DFT results

* hexagonal As1 Fe1 Nb1 (#189): HISS (remark: not the ground state) magnetic moment per atom 0.87 Bohr magnetons per atom